First-principles data

unsupported 5-cation-layer ZrO2 (101) slab cleaved from the tetragonal P42/nmc phase, both surfaces with 1 × (2 F in place of one O) per 45 Å² cell each, indexed to a 3.6 Å × 3.6 Å × 5.2 Å cell by r2SCAN+rVV10 (remark: not checked against measurements) → cation sublattice layer spacing L1–L2 (L1 at the surface, both faces averaged) 2.952 Å, cation sublattice layer spacing L2–L3 (L1 at the surface, both faces averaged) 2.962 Å
a free-standing (111) film of 5 cation layers cut from polar orthorhombic (Pca21) Hf0.5Zr0.5O2, polar axis c, Hf and Zr in alternate planes, with 5 H2O taken up on each face per 45 Å² cell by r2SCAN+rVV10 (remark: not checked against measurements) → out-of-plane distance between metal-ion layers 1 and 2, numbered from the positively poled face 2.973 Å, out-of-plane distance between metal-ion layers 2 and 3, numbered from the positively poled face 2.969 Å, out-of-plane distance between metal-ion layers 3 and 4, numbered from the positively poled face 2.965 Å, out-of-plane distance between metal-ion layers 4 and 5, numbered from the positively poled face 2.965 Å
unsupported 5-cation-layer HfO2 (101) slab cleaved from the tetragonal P42/nmc phase, indexed in a 3.6 × 3.6 × 5.2 Å basis, double-sided H2O adsorption, 4 per side per 45 Å² cell by r2SCAN+rVV10 (remark: not checked against measurements; it may have no barrier to the lower form; some molecules are loosely bound and turn easily; sensitive to the arrangement of H; only metastable) → cation interlayer distance d_1,2, counted from the higher-vacuum-level face 2.953 Å, cation interlayer distance d_2,3, counted from the higher-vacuum-level face 2.941 Å, cation interlayer distance d_3,4, counted from the higher-vacuum-level face 2.940 Å, cation interlayer distance d_4,5, counted from the higher-vacuum-level face 2.938 Å